First-principles data

compound & functional & remark & grain boundary energy per unit area [J/m²] \\
\hline
the Σ17 (410)[001] symmetric tilt grain boundary in fluorite NiSi2 & RPBE & not checked against measurements; a lower structure may exist & 0.923 \\